Calculated properties

Task: estimate the HSE06 ΔSCF on r2SCAN geometries result for Ga on Sn's site next to Nb on Sn's site in rutile SnO2 (P42/mnm) (charge 0, atom: Ga with 6 O at 1.96 to 2.18 Å, part of the defect) (remark: such values missed their lab check, which had only other elements).
Answer: core-level Ga 2p binding-energy shift (relative to Ga on Sn's site at charge -1) 0.78 eV

Q: What does r2SCAN+rVV10 give for a short-circuited capacitor of tetragonal P4mm KNbO3(001) with VN(001) electrodes (17 cation planes thick, ending in NbO2, rock-salt VN strained to fit the film, abrupt single-domain model, at the interface that the polarization points toward) (remark: not checked against measurements)?
A: The distance from the film's outermost cations to the electrode's first plane is 2.07 Å, the buckling of the electrode's first plane is 0.19 Å, the Bader charge of the nearer half of the electrode is 0.86 e/nm², the mean Bader charge of the film's outermost O is -1.24 e and the greatest height of the film's O beyond its outermost cations is -0.03 Å.

Q: What does rev-vdW-DF2 give for ring opening of adsorbed cyclo[C(CH2CH3)(O)CHCCHCHCH] to CH3CH2C(O)CHCCHCHCH* on Ru(0001) (remark: not checked against measurements)?
A: The reaction energy (each species adsorbed separately) is -0.66 eV.

Q: What does r2SCAN+rVV10 give for acetylacetone (enol) adsorbed on bare hexagonal La2O3(0001) (adsorbed without dissociation, 0.83/nm²) (remark: at best metastable, as a reacted form is lower in r2SCAN+rVV10)?
A: The adsorption energy (negative if bound) is -1.47 eV.